Computed values

single Ru adatom on Cu(111) with Co in a quarter of its top layer by transition-state theory on PBEsol (remark: not checked against measurements; a lower site may have been missed; a lower route may have been missed; the added element's arrangement is assumed) -> k_hop per path along the easiest direction (T = 25 °C) 0.00020 s⁻¹, k_hop per path along the easiest direction (T = 100 °C) 0.31 s⁻¹, k_hop per path along the easiest direction (T = 250 °C) 1300 s⁻¹, k_hop per path along the easiest direction (T = 400 °C) 140000 s⁻¹
interstitial fluorine in amorphous indium gallium zinc oxide (In:Ga:Zn = 2:1:1), fluoride site at q = -1, F–In bond lengths 2.26, 2.44 and 2.47 Å, EF at the CBM, referenced to ½F2 by HISS (remark: a learned potential made the glass; not checked against measurements; one site in one model) -> E_form, charge state -1 -3.49 eV
YAG (Y3Al5O12) in Ia-3d, P on O's site, with the pure elements as reservoirs by HSE06 (remark: an unsure finite-size correction; not checked against measurements) -> defect formation energy at the valence band maximum (q = +5) -5.89 eV
gas-phase ion-pair formation e⁻ + SiMe2Ph → SiMePh⁺ + CH3⁻ + e⁻ by PBE0-D3(BJ)//ωB97X-D3(BJ) (remark: not checked against measurements) -> thermochemical onset at 0 K 10.08 eV
gas-phase cleavage of Ni(CO)3(PF3)⁺ into Ni(CO)2(PF3) and CO with charge retention on CO by ωB97M-V//ωB97X-D3(BJ) (remark: not checked against measurements; the double hybrid and the other functionals disagree) -> 0 K dissociation energy 7.41 eV
(101)-oriented α-cristobalite SiO2 with a single-silanol surface concentration of 4.9 × 10¹⁴ cm⁻², surface O atom (bonded to H and Si, and to Al of the adsorbate; donating an H bond to O; 0.1 Å below the adsorbate-free surface's top heavy atom) beside intact adsorbed AlCl3, coverage 0.61 × 10¹⁴ cm⁻² by r²SCAN+rVV10 -> r(O-H) 0.99 Å, r(O-Si) 1.70 Å, length of the O-Al bond to the adsorbed species 1.87 Å, H···O distance of the donated hydrogen bond 1.93 Å
a free-standing (100) film of 6 cation layers cut from non-polar orthorhombic (Pbcn) Hf0.5Zr0.5O2, indexed on a 4.9 × 5.7 × 5.2 Å cell, Hf and Zr in alternate planes, with 2 H2O taken up on each face per 30 Å² cell by r²SCAN+rVV10 (remark: not checked against measurements) -> surface stress σs parallel to the 5.21 Å side of the cell (+ tensile, − compressive) -1.68 N/m, surface stress σs perpendicular to the 5.21 Å cell vector (negative if compressive) -0.28 N/m, magnitude of the surface shear stress along the 5.21 Å cell edge 0.07 N/m
dissociative attachment process e + NbFCl3 → F + NbCl3⁻ in the gas phase by B2GP-PLYP-D3(BJ)//ωB97X-D3(BJ) (remark: not checked against measurements) -> thermochemical onset at 0 K 3.54 eV
scandium-doped Hf0.5Zr0.5O2, antipolar orthorhombic phase (Pbca), 6.25% of cation sites doped, 1.56% of oxygen sites vacant as compensation, in-plane lattice fixed to the polar phase's (001) plane at -1% biaxial strain, most stable orientation of this phase, one Hf15Zr15Sc2O63 special quasirandom structure by LDA (remark: not checked against measurements) -> film energy relative to the polar orthorhombic phase (Pca2_1) film -17.1 meV per formula unit
TaH2Cp adsorbed on Si-terminated TaSi2(10-12) by RPBE//rev-vdW-DF2 (remark: the same calculation in rev-vdW-DF2 missed its lab check; the surface itself rearranges) -> E_form (ref. Ta(s), CH4(g), H2(g)) 4.54 eV
PdAl in P213, r2SCAN structure by r²SCAN -> ρ₀λ product (constant mean free path approximation) 18.3 ×10⁻¹⁶ Ω m²
the reaction CH3N(CH2)CH3* + O* → CH3N(CH)CH3* + OH* on Ru(0001) by harmonic transition-state theory on rev-vdW-DF2 (remark: this method missed its lab check on barriers) -> log10 of the site-normalized forward rate constant in s⁻¹ at unit coverages, 200 °C -1.1, log10 of the site-normalized forward rate constant in s⁻¹ at unit coverages, 300 °C 1.4, log10 of the site-normalized forward rate constant in s⁻¹ at unit coverages, 400 °C 3.2, log₁₀(k_−1/s⁻¹), reverse step, per site with θ = 1 for each reacting adsorbate, T = 300 °C 5.0